Computed values

crystal	symmetry	theory	remark	result
MgCd2PbSSe3	Pm	BEEF-vdW	-	hole mass (harmonic mean over directions) 0.631 m_e
Li3AuCl4	R3m	r2SCAN+SOC	-	hole mass (harmonic mean over directions) 8.527 m_e
Ag2Cu2TiTe4	I-42m	DFT-PBEsol	-	hole mass (harmonic mean over directions) 0.514 m_e; shear modulus (Hill average) 20.41 GPa; Young's modulus (Hill average) 54.39 GPa; elastic constant C11 72.87 GPa; elastic constant C12 39.76 GPa
Lu₂S₂Te	P3̄m1	DFT (LDA)	-	hole mass (harmonic mean over directions) 0.307 m_e
BaSrSnS₄	Ama2	HISS	-	hole mass (harmonic mean over directions) 0.746 m_e; energy of mixing from Sr2SnS4 and Ba2SnS4 in the Ama2 structure -3.810 meV/atom
InGa₃AlP₅	R3m	DFT-PBEsol	-	hole mass (harmonic mean over directions) 0.277 m_e; shear modulus (Hill average) 45.69 GPa; Young's modulus (Hill average) 115.2 GPa; elastic constant C11 148.1 GPa; elastic constant C12 49.12 GPa
In₃BP₃Sb	Amm2	DFT (r2SCAN)	-	hole mass (harmonic mean over directions) 0.118 m_e
Ba₄As₂BrI	R3̄m	DFT-PBEsol	doubtful	hole mass (harmonic mean over directions) 1.126 m_e
BaTiN₂	P4/nmm	WC	doubtful	hole mass (harmonic mean over directions) 0.714 m_e
Mg₂AlGa₃O₈	R3̄m	DFT-PBEsol	-	hole mass (harmonic mean over directions) 1.410 m_e; shear modulus (Hill average) 82.28 GPa; Young's modulus (Hill average) 214.0 GPa; highest zone-centre vibration of the computed cell 692.4 cm⁻¹; energy of mixing from MgAl2O4 and MgGa2O4 in the Fd-3m structure 5.045 meV/atom; Poisson's ratio (Hill average) 0.300
SrPb₄SeS₄	Imm2	DFT (r2SCAN)	-	hole mass (harmonic mean over directions) 0.236 m_e; highest zone-centre vibration of the computed cell 235.0 cm⁻¹; energy of mixing from SrPb4Se5 and SrPb4S5 in the Immm structure -0.231 meV/atom
Sr₂Ca₄TeSe₄S	C2	mTASK	-	hole mass (harmonic mean over directions) 0.579 m_e
Mg₃Zn₃S₂Te₄	P1	DFT-PBEsol	doubtful	hole mass (harmonic mean over directions) 0.622 m_e
B₃PAsSb	P3m1	DFT (r2SCAN)	-	hole mass (harmonic mean over directions) 0.253 m_e
NaScTiPbO6	R3	DFT-PBEsol	doubtful	hole mass (harmonic mean over directions) 1.818 m_e
TlPS₂Se₂	P1	DFT-PBEsol	doubtful	hole mass (harmonic mean over directions) 0.672 m_e